Computed values

TlAgO2 (space group P63/mmc) by r2SCAN with spin-orbit coupling => r2SCAN+SOC band gap 0.00 eV